Calculations on MgInRhO$_{4}$ [P4$_{1}$22] with DFT-HSE06 yield a calculated band gap of 3.3 eV.